Calculated properties

HSE06 run on As₂BaMgOSr₂ in I4mm, No. 107 finished: formation enthalpy = -1.49 eV atom⁻¹
mTASK run on CsPZn in P6̄m2, No. 187, -2.4% uniaxial strain along [1-100] finished: computed smallest valence-to-conduction band gap at the same k-point = 2.522 eV
MVS run on Cs2Na2Mg4Sb3As in I4mm finished: computed smallest valence-to-conduction band gap at the same k-point = 1.791 eV
r2SCAN+rVV10 run on AlMn₂S₈V₃ in R3̄m, No. 166, on the lattice of Mn2Cr3AlS8 finished: maximum site-projected spin moment = 4.183 μB
PBEsol run on MgPb₅Se₃Te₃ in P3m1, No. 156, -3% biaxial strain in the (11-20) plane finished: E(ε) − E(0) = 15.48 meV atom⁻¹, ⟨σ∥⟩ (tension positive) = -2.905 GPa
HSE06 run on GaInO₄Sr in Imma, No. 74 finished: formation enthalpy = -2.06 eV atom⁻¹
PBEsol run on C₂Ca-II finished: formation enthalpy = 0.05 eV atom⁻¹; vs experiment: C2Ca (I4/mmm): formation enthalpy = -62.7 kJ/mol (298 K)
PBEsol run on CsLi2I3 in P-4m2 finished: formation enthalpy = -1.48 eV atom⁻¹
PET-OMAD-S (machine-learned potential) run on YZnAl in P63/mmc finished: mean atomic volume = 20.0 Å³ per atom
r2SCAN run on La₂Ni₂O₅ in C2/c, No. 15, at 2 GPa finished: length of lattice vector a = 7.803 Å, cell length b = 7.720 Å, unit-cell edge length c = 7.447 Å, mass density = 7.053 g/cm³, avg. NN distance rNN = 1.988 Å, min. La–1NN distance = 2.384 Å
PBEsol run on AsC₂InV₄ in P6̄m2, No. 187 finished: mean atomic volume = 12.2 Å³ per atom
MACE-MPA-0 (machine-learned potential) run on BNi₂Ru₄Ti₂ in I4/mmm, No. 139 finished: formation enthalpy = -0.37 eV atom⁻¹
PBEsol run on Ba₃O₄Sn in Pmm2, No. 25 finished: mean atomic volume = 19.2 Å³ per atom
PBEsol run on CrV₈ in I4/mmm, No. 139 finished: N(E) within ~0.2 eV of EF = 1.580 states/eV per atom, Voigt–Reuss–Hill shear modulus = 36.79 GPa, VRH Young's modulus = 104.1 GPa, c11 = 317.8 GPa, c12 = 151.2 GPa, c13 = 145.6 GPa
optB88-vdW run on AlIn₂MgSn₂ in Ibam, No. 72 (remark: doubtful) finished: N(E) within ~0.4 eV of EF = 0.333 states/eV per atom
B1WC run on AgF₆Ru in P3̄1c, No. 163 finished: magnetic moment per atom = 0.38 μ_B/atom